Simulation summary

crystal & case & functional & remark & result \\
\hline
hydrogenated amorphous silicon carbide (SiC:H) with 42% H (modelled as Si40C44H60) & reaction Si-H + NH3 → Si-NH2 + H2 of one molecule with one Si-H bond, at one 1.5 Å bond picked for a low transition state, with the attacked Si bonded to 1 H and 3 C, and the leaving H to 1 Si, with the molecule beside it, before it reacts & r2SCAN+rVV10 & the glass is a bond-switching model & net Bader charge of the silicon atom under attack 2.71 e; Bader charge on the leaving H atom -0.67 e; atoms-in-molecules (AIM) net charge of the molecule's nitrogen -1.20 e; Bader charge on the transferred H atom 0.40 e \\
organosilicate glass (SiCOH) with 25% of its bridges as Si-CH2-Si (Si32C16O48H32 model) & reaction Si-O + H2 → Si-H + H-O of one molecule with one Si-O bond, product, one typical site with d(Si–O) = 1.62 Å and ∠Si–O–Si = 138° before reaction, attacked Si bound to 3 O + 1 C, leaving O to 2 Si & r2SCAN+rVV10 & the glass is a bond-switching model & net Bader charge of the silicon atom under attack 3.02 e; Bader charge on the leaving O atom -1.49 e; Bader charge of the molecule's attacking hydrogen -0.68 e; Bader charge on the transferred H atom 0.65 e \\
carbon-doped oxide (SiCOH) with two CH3 for every three Si (amorphous Si27C18O45H54 model) & reaction Si-O + HCl → Si-Cl + H-O of one molecule with one Si-O bond, in the pre-reactive complex for attack at Si in 4-fold O coordination, at a typical 1.62 Å bond to a leaving O that links 2 Si at an angle of 145° & r2SCAN+rVV10 & the glass is a bond-switching model & net Bader charge of the silicon atom under attack 3.27 e; Bader charge on the leaving O atom -1.64 e; atoms-in-molecules (AIM) net charge of the molecule's chlorine -0.37 e; Bader charge on the transferred H atom 0.36 e \\
hydrogenated amorphous SiCN with 39 atomic percent hydrogen (simulated as Si36N22C28H54) & reaction Si-N + H2O → Si-OH + H-N of one molecule with one Si-N bond, at one 1.77 Å bond picked as typical, with the attacked Si bonded to 1 N and 3 C, and the leaving N to 3 Si at angles of 113° and 119° to the bond, before the molecule comes & r2SCAN+rVV10 & the glass is a bond-switching model & net Bader charge of the silicon atom under attack 2.87 e; Bader charge on the leaving N atom -2.33 e \\